First-principles data

crystal; symmetry; theory; computed electronic band gap [eV]
In2GaBP4; Pmm2; r2SCANh; 1.27